Computed values

formula	space group	method	states at Fermi level with spin-orbit coupling [per eV per atom]	cohesive energy with spin-orbit coupling [eV/atom]
CaMgIr	P-62m	r2SCAN	0.51	3.71